Calculated properties

Calculations on a Zn atom (bonded to 4 O and 1 H; to 5 O without the defect; 2.15 Å from the defect) at an O vacancy holding one H (charge +1; as H on metal; the missing O was bonded to 1 In and 3 Zn; nearest metals Zn at 1.7 Å, Zn at 2.0 Å, Zn at 2.3 Å, In at 2.8 Å and In at 3.1 Å) in amorphous InZnO_x (In/Zn = 1/2) with HSE06 on r2SCAN geometries (remark: such values missed their lab check; a learned potential made the glass; includes a lasting rearrangement of the glass) yield a ⁶⁷Zn quadrupolar coupling constant C_Q of 29.9 MHz.

With HSE06 on r2SCAN geometries, we obtain for a Zn atom (bonded to 4 O; 3.46 Å from the defect) at an O vacancy (charge 0; the missing O was bonded to 1 Ga and 3 Zn; nearest metals Zn at 1.5 Å, Ga at 1.6 Å, Zn at 2.0 Å, Zn at 2.7 Å and Zn at 3.5 Å) in amorphous In-Ga-Zn oxide (In:Ga:Zn = 1:3:6) (remark: such values missed their lab check; a learned potential made the glass) a ⁶⁷Zn quadrupolar coupling constant C_Q of 14.1 MHz.

With LAK on r2SCAN geometries, we obtain for a Zn atom (bonded to 3 O; to 4 O without the defect; 2.95 Å from the defect) at interstitial H (charge -1; as a hydroxyl; nearest metals Zn at 2.5 Å, Zn at 2.6 Å, In at 2.7 Å, In at 2.8 Å and In at 2.9 Å) in amorphous InZnO_x (In/Zn = 2/1) (remark: such values missed their lab check; a learned potential made the glass; metals trap two of the electrons, and in HSE06 such forms are almost never as stable as charge +1; includes a lasting rearrangement of the glass) a ⁶⁷Zn quadrupolar coupling constant C_Q of 49.2 MHz.

Calculations on a Zn atom (bonded to 5 O; 3.90 Å from the defect) at an O vacancy with one H 3.6 Å away (charge -1; as H on metal; the missing O was bonded to 1 Ga and 3 Zn; the metals nearest to the vacant site are Zn at 1.2 Å, Ga at 1.6 Å, Zn at 2.4 Å, Ga at 3.0 Å and Ga at 3.5 Å) in a-InGaZnO (In:Ga:Zn = 1:3:2) with HSE06 on r2SCAN geometries (remark: such values missed their lab check; a learned potential made the glass; metals trap two of the electrons, and in HSE06 such forms are almost never as stable as charge +1) yield a ⁶⁷Zn quadrupolar coupling constant C_Q of 28.3 MHz.

Calculations on a Zn atom (bonded to 4 O at 1.94 to 2.02 Å) (the higher in coupling of 2 such) in amorphous GaZnO_x (Ga/Zn = 1/1) (undefected host, quenched structure no. 5) with HSE06 on r2SCAN geometries (remark: such values missed their lab check; a learned potential made the glass) yield a ⁶⁷Zn quadrupolar coupling constant C_Q of 24.2 MHz.

Calculations on a Zn atom (bonded to 3 O at 1.86 to 2.02 Å) in amorphous GaZnO_x (Ga/Zn = 1/5) (undefected host, quenched structure no. 4) with r2SCAN (remark: such values missed their lab check; a learned potential made the glass; the sign means little, as η is near 1) yield a ⁶⁷Zn quadrupolar coupling constant C_Q of 40.3 MHz and a quadrupolar asymmetry of 0.99.

With LAK on r2SCAN geometries, we obtain for a Zn atom (neighbours O at 1.94, 1.96 and 2.22 Å; H at 1.60 Å; nearest metal In at 2.79 Å; 1.6 Å from the defect) at an O vacancy with one H 2.9 Å away (charge -1; as H on metal; the missing O was bonded to 3 In and 1 Zn; the metals nearest to the vacant site are In at 1.9 Å, In at 2.1 Å, Zn at 2.2 Å, In at 2.2 Å and In at 3.6 Å) in a-InGaZnO (In:Ga:Zn = 4:1:1) (remark: such values missed their lab check; a learned potential made the glass; it may ionize in a larger cell; metals trap two of the electrons, and in HSE06 such forms are almost never as stable as charge +1) a ⁶⁷Zn quadrupolar coupling constant C_Q of 26.9 MHz and a quadrupolar asymmetry of 0.22.

With HSE06 on r2SCAN geometries, we obtain for a Zn atom (bonded to 4 O; 2.85 Å from the defect) at an O vacancy with one H 2.7 Å away (charge -1; as H on metal; the missing O was bonded to 4 In; the metals nearest to the vacant site are In at 1.9 Å, In at 2.3 Å, In at 2.6 Å, In at 2.7 Å and In at 2.8 Å) in a-InGaZnO (In:Ga:Zn = 3:1:1) (remark: such values missed their lab check; a learned potential made the glass; it may ionize in a larger cell; metals trap two of the electrons, and in HSE06 such forms are almost never as stable as charge +1) a ⁶⁷Zn quadrupolar coupling constant C_Q of -25.2 MHz.